trigonal WTaSi4C6 (space group P3m1) / DFT-HSE06 (remark: doubtful: it includes the strain energy of another functional's geometry) / ΔEf: 0.07 eV/atom
WNbTe4 (space group Cmm2) / rev-vdW-DF2 / ΔEf: -0.23 eV/atom
monoclinic Bi2WO6 (space group C2/m), -3% biaxial strain parallel to (100) / DFT-r2SCAN / average electron effective mass: 1.72 m_0
HfZrTaS6, sheet / DFT-PBEsol (remark: doubtful) / vacuum work function: 5.32 eV
trigonal AlAsSiS (space group P3m1), +1% biaxial strain parallel to (0001) / rMGGAC / threshold energy for strong absorption (10 per micrometer): 3.161 eV / reflectance R at λ = 589 nm: 22.54 % / refractive index at 589 nm: 2.808 / extinction coefficient k at 589 nm: 0.000 / refractive index at 193 nm: 2.187 / extinction coefficient k at 193 nm: 1.731
trigonal ordered HfSe1.8Te0.2 (space group P3m1), -2% biaxial strain parallel to (0001) / r2SCAN+D3(BJ) / density of states within about 0.4 eV of the Fermi energy: 0.139 states/eV per atom / strain-induced change in total energy: 9.728 meV/atom / mean in-plane normal stress in the tension-positive convention: -2.954 GPa
NbAuIn (space group P63/mmc) / AM05 / cell volume per atom: 18.3 A^3/atom
monoclinic Y2Co2CSn2 (space group C2/m) / DFT-PBEsol / a-axis lattice constant: 11.21 Å / lattice parameter b: 3.994 Å / unit-cell parameter c: 7.109 Å / density: 7.178 g/cc / mean nearest-neighbor separation: 2.199 Å / angle β between the conventional lattice vectors a and c: 127.6 deg
SrLaO4 (space group C2/m), C2/m order with 64% unlike pairs / N12 / density of states within about 0.4 eV of the Fermi energy: 1.026 states/eV per atom
cubic NaSrSnNbO6 (space group F-43m) / BEEF-vdW / cell volume per atom: 13.3 A^3/atom
tetragonal Ni4Ag3 (space group I4/mmm) / BEEF-vdW / cell volume per atom: 14.2 A^3/atom
orthorhombic CrCu3 (space group Pmmn), in the unit cell of CrRh3 / DFT (LDA) / density of states within about 0.2 eV of the Fermi energy: 0.675 states/eV per atom / spin polarisation of the electronic states near the Fermi level: 20.68 % / highest spin magnetic moment among all atomic sites: 3.187 μ_B
Y6Al2O (space group Fm-3m) / DFT (LDA) / density of states within about 0.2 eV of the Fermi energy: 0.709 states/eV per atom
tetragonal Ti4N2O5 (space group I4cm) / DFT-HSE06 / softest optical mode frequency at q = 0 (negative if unstable): 61.88 cm^-1
tetragonal Tl2PbF2I4 (space group I4/mmm) / DFT-r2SCAN / ΔEf: -1.08 eV/atom
SrSn2Te3 (space group P-3m1) / DFT-HSE06 / a-axis lattice constant: 4.582 Å / unit-cell parameter c: 11.30 Å / density: 5.720 g/cc / mean nearest-neighbor separation: 3.228 Å